Calculated properties

- vanadium disulfide (space group No. 187): r2SCAN+rVV10 field gradient Vzz (V) -5.92 ×10²¹ V/m², field gradient's asymmetry (V) 0.00, quadrupole coupling size (V) 7.45 MHz, highest NQR line (V) 1.60 MHz, field gradient Vzz (S) -5.38 ×10²¹ V/m², field gradient's asymmetry (S) 0.00
- EuB3O6 (space group No. 15): DFT-r2SCAN mean Bader charge (Eu) 2.23 e, mean Bader charge (B) 2.44 e, mean Bader charge (O) -1.59 e
- Y3Pd2Ag (space group No. 65): DFT-r2SCAN colour CIELAB (L*) 75, colour CIELAB (a*) 1, colour CIELAB (b*) 20, colour CIELAB (C*) 20
- Mo2Fe3B2 (space group No. 65): DFT-r2SCAN states at the Fermi level 0.43 per eV per atom
- Cs2Pu2HfSe6 (space group C2/m): r2SCAN+rVV10 effective density of valence states at 300 K 2.1e+19 per cm³, distance to the next valence band of its spin 0.14 eV, distance to the valence top of the other spin 1.26 eV
- IrTeI (space group P21/m): r2SCAN+rVV10 hole mass (at 4° from the normal to the ab plane) 0.51 m_e, hole mass (along b) 0.92 m_e, hole mass (at 4° from a) 1.7 m_e
- Cs2PaOI5 (space group No. 107): r2SCAN+rVV10 distance to the next valence band 0.00 eV
- La3NbPd12 (space group No. 123): DFT-r2SCAN formation energy -0.71 eV per atom
- nadorite (PbSbO2Cl): DFT-r2SCAN electron mass (along c) 0.30 m_e, electron mass (along a) 0.33 m_e, electron mass (along b) 0.44 m_e
- TiTaMoRu (space group No. 99): DFT-r2SCAN states at Fermi level with spin-orbit coupling 0.75 per eV per atom
- K2Er4Cu4S9 (space group No. 12): DFT-r2SCAN hole mass (along b) 0.48 m_e, hole mass (at 10° from [10−1]) 2.0 m_e, hole mass (at 19° from [101]) 2.8 m_e
- CuMoO3F2 (space group No. 11): r2SCAN+U nearest neighbours (Mo–O) 1.73 Å, nearest neighbours (Cu–O) 1.90 Å, nearest neighbours (Cu–F) 1.93 Å